DFT results

compound	space group	functional	calculated band gap [eV]
ordered In1.5Ga0.5O3	R-3	DFT (r2SCAN)	2.01
HgBeTe2	I-42d	HSE06+D3	1.89